Computed values

Calculations on V_O–2F complex near the interface of m-HfO$_{2}$(001) on a-SiO$_{2}$ (distance to interface 1 = 2.5 Å, in m-HfO$_{2}$) with HSE06 hybrid DFT (remark: one site in one model; this method missed its lab check) yield a transition level above valence band of monoclinic HfO2 (+1/0) of 1.05 eV.